- 4H-SiC, (P_C–Cl_C) defect complex, 4H polytype, charge -1, spin 1/2, on the hexagonal site of C and the quasi-cubic site of C, about C1 symmetry, nucleus: C with 4 Si at 1.83 to 1.89 Å, 1.83 Å from the atom with the most spin: r²SCAN on HSE06 geometries (remark: probably depends on the cell's size) net spin within the atom's Voronoi cell 0.028 electrons
- ferroelectric orthorhombic HfO2, (Sc_Hf–F_O) defect complex, charge -1, spin 1/2, on the O site with 3 Hf at a mean 2.10 Å, about C1 symmetry, nucleus: F with 1 Sc at 2.14 Å and 2 Hf at 2.18 to 2.32 Å, part of the defect, 2.32 Å from the atom with the most spin: hybrid DFT (HSE06) (remark: this charge is never the stable one; the electron may be partly the host's own) net spin within the atom's Voronoi cell 0.077 electrons, net s-electron spin within the atom's projector augmented-wave sphere 0.003 electrons, atomic p spin population ρp (PAW sphere) 0.012 electrons